{"formula": "Dy2OSeF2", "sg": "P63/m", "xc": "DFT (r2SCAN)", "ab-plane effective electron mass [m_0]": 5.2, "c-axis electron effective mass [m_0]": 1.4}
{"formula": "CaZnOS", "sg": "Cmc21", "xc": "DFT (r2SCAN)", "bulk-to-shear modulus ratio": 2.02, "longitudinal sound velocity [km/s]": 5.96, "shear-wave speed cs [km/s]": 3.26, "average acoustic velocity [km/s]": 3.63, "ΘD [K]": 416, "κ_min [W/(m·K)]": 1.0}
{"formula": "Ti5Ta4W2", "sg": "P-1", "xc": "DFT (r2SCAN)", "single-crystal elastic constant C11 [GPa]": 210, "single-crystal elastic constant C12 [GPa]": 116, "single-crystal elastic constant C13 [GPa]": 124, "single-crystal elastic constant C22 [GPa]": 230, "single-crystal elastic constant C23 [GPa]": 148, "single-crystal elastic constant C33 [GPa]": 239}
{"formula": "Zr3Ag2", "sg": "I4/mmm", "xc": "DFT (r2SCAN)", "ωp [eV]": 4.11, "root mean square (RMS) electron velocity on the Fermi surface [×10⁵ m/s]": 3.91, "product of electrical resistivity ρ and carrier mean free path λ [×10⁻¹⁶ Ω m²]": 11.9, "minimum unscreened plasma frequency [eV]": 2.70, "maximum plasma frequency [eV]": 4.66, "ρλ product along the best axis [×10⁻¹⁶ Ω m²]": 9.17}